First-principles data

* Ag3AlGa2Se6 [P31m, no. 157]: DFT (PBEsol) (remark: doubtful: the cell and its end members may not have kept one structure) ΔH_mix relative to AgAlSe2 (P3m1) and AgGaSe2 (P3m1) 0.940 meV/atom